When the (001) surface of NH4V(NH3)O(PO4) (P21) (ending in H over H, N and H, from the bulk band edges) is calculated with r2SCAN+U+rVV10, the ionisation energy is 3.82 eV.
When a (10-10)-oriented CaIn2P2 surface (P63/mmc) (In (out of InP) termination above P (out of InP) and Ca, from the bulk band edges) is calculated with r²SCAN, the ionisation energy is 3.05 eV.
When a (100)-oriented cubic CaTiO3 surface (Pm-3m) (CaO termination above TiO2, from the bulk band edges) is calculated with HSE, the ionisation energy is 5.29 eV.
When the (101) surface of In2GeTe (I-42d) (ending in half a plane of Te over In, from the bulk band edges) is calculated with HSE, the ionisation energy is 5.28 eV.
We ran HSE on a (001)-oriented B-Ta2O5 surface (O termination above O, from the bulk band edges) and found that its ionisation energy is 9.05 eV.
When the (120) surface of PbAl2O4 (Ama2) (ending in half a plane of O over O and Al, from the bulk band edges) is calculated with HSE, the ionisation energy is 7.41 eV.
When a (100)-oriented SrVHTeO6 surface (P21/c) (O termination above VO, from the bulk band edges) is calculated with HSE, the ionisation energy is 8.72 eV.
We ran HSE on a (102)-oriented C6H6CdN10O2S surface (P-1) (N termination above C2H2N, from the bulk band edges) and found that its ionisation energy is 6.93 eV.
We ran HSE on a (001)-oriented Ca2ZrSi4O12 surface (P21/m) (O termination above 2 O, from the bulk band edges) and found that its ionisation energy is 7.87 eV.
We ran r²SCAN on a (102)-oriented kesterite Cu2BeSnSe4 surface (2 Se termination above Cu2BeSnSe, from the bulk band edges) and found that its ionisation energy is 5.39 eV.
We ran r²SCAN on a (001)-oriented BaCu2Si2O7 surface (Pnma) (2 O termination above BaO2 (out of BaSi2O2), O, 2 Si (out of BaSi2O2) and 2 Cu, from the bulk band edges) and found that its ionisation energy is 6.85 eV.
We ran r²SCAN on the (10-10) surface of LiEu4(CN2)3I3 (P63/mmc) (ending in I over 2 Eu, from the bulk band edges) and found that its ionisation energy is 2.00 eV.